When migration of the palladium interstitial in quartz (silicon(IV) oxide) (P3221, #154) (path: the lowest for long-range travel along one line, charge +1) is calculated with PBEsol (remark: a rival form or path lies close; not checked against measurements), the migration volume (positive if pressure raises the barrier) is 6.1 Å³.

When hydrogen interstitial near the heterointerface of an amorphous Al2O3 film on amorphous InGaZnO4 (depth of 4.5 Å in amorphous InGaZnO4 from interface 1, 1 O neighbor(s) in charge state +1, 1 Ga neighbor(s) in charge state -1) is calculated with TASK (remark: one site in one model; one charge is only metastable; the glass itself may hold the carrier; the H stays a proton, with its electrons on the stack's own atoms; its depth differs with its charge; the same calculation in HSE06 missed its lab check), the transition level above valence band of amorphous InGaZnO4 (+1/0) is 3.42 eV.

We ran HSE06 ΔSCF on r2SCAN geometries on the metal atom (of those within 4 Å) whose 1s level changes most at interstitial H (charge +1) in amorphous In-Zn-O with In:Zn = 1:1 (remark: not checked against measurements; a learned potential made the glass; without the cell's charged background, about 0.2 eV higher per unit of positive charge; some sites aren't minima in HSE06; some sites include a lasting rearrangement of the glass) and found that its core-level Zn 2p binding-energy shift (relative to its element's mean in the defect-free film, mean over 7 sites where that is Zn) is 0.17 eV, its core-level Zn 2p binding-energy shift (relative to its element's mean in the defect-free film, lowest of 7 sites where that is Zn) is -0.22 eV and its core-level Zn 2p binding-energy shift (relative to its element's mean in the defect-free film, highest of 7 sites where that is Zn) is 0.56 eV.

We ran ωB97X-D3(BJ) on gaseous Ir(EtCp)(cod)⁺ (doublet, cation of: (1,5-cyclooctadiene)(ethylcyclopentadienyl)iridium) and found that its Hirshfeld charge on the Ir atom is 0.28 e, its Hirshfeld charge on the ethylcyclopentadienyl ligand is 0.38 e, its Hirshfeld charge on the 1,5-cyclooctadiene ligand is 0.34 e, its Hirshfeld spin population on the Ir atom is 0.48, its Hirshfeld spin population on the ethylcyclopentadienyl ligand is 0.28 and its Hirshfeld spin population on the 1,5-cyclooctadiene ligand is 0.24.

We ran rev-vdW-DF2 on the band of the bend of CH bonded to two C (mixed with the bend of NH bonded to C and Hf; C-C stretch of CH bonded to two C; the 3rd highest in wavenumber of 9 such; one mode per cell) at the reacting site after the step OH* + aniline → NHPh* + H2O on hydroxylated m-HfO2(-111) with 2.3 terminal and 2.3 bridging OH groups per nm² (A_cell = 1.3 nm²) (remark: such values missed their lab check in r2SCAN+rVV10; the product may have lower forms) and found that its harmonic wavenumber is 1304 cm-1.

We ran ωB97M-V/C-PCM//B3LYP-D4 on H2SO4-mediated Si–O bond scission in the SiO2 model cluster Si(OSiH3)(OH)2-OSiH3 in water (explicit solvation by 3 extra waters, 1 molar etchant in preassociated form, associative channel) (remark: this method missed its lab check) and found that its Gibbs energy of the reactant complex relative to the separated reactants (25 °C) is 11.9 kJ/mol, its Gibbs energy of the first transition state relative to the separated reactants (Si-O forms and 2 H transfers, 25 °C) is 73.9 kJ/mol, its Gibbs energy of the intermediate relative to the separated reactants (adduct, 25 °C) is 65.0 kJ/mol, its Gibbs energy of the second transition state relative to the separated reactants (Si-O breaks, 25 °C) is 68.2 kJ/mol and its Gibbs energy of the product complex relative to the separated reactants (25 °C) is 34.0 kJ/mol.

When W at the Σ9 (221)[1-10] symmetric tilt grain boundary in bcc Mo (substituting for Mo 2.2 Å from the boundary plane, one solute atom per 0.89 nm²) is calculated with r2SCAN (remark: this method missed its lab check), the segregation energy from a substitutional site in bulk Mo (negative if bound) is 0.07 eV.

We ran HSE06 on r2SCAN geometries on an O atom (bonded to 1 Ga and 2 Zn; to 1 In and 2 Zn without the defect; 2.68 Å from the defect) at interstitial H (charge -1; as a hydroxyl; nearest metals Ga at 2.5 Å, Ga at 2.6 Å, Zn at 2.7 Å, Zn at 2.7 Å and Zn at 3.0 Å) in amorphous In-Ga-Zn oxide (In:Ga:Zn = 2:1:2) (remark: such values missed their lab check; a learned potential made the glass; it may ionize in a larger cell; metals trap two of the electrons, and in HSE06 such forms are almost never as stable as charge +1; includes a lasting rearrangement of the glass) and found that its quadrupole coupling C_Q of ¹⁷O is 4.66 MHz.